DFT results

monoclinic AlNbO4 (C2/m), (001) surface, ending in O over AlO, from the bulk band edges by DFT-HSE06 => valence band maximum below the vacuum level 8.0 eV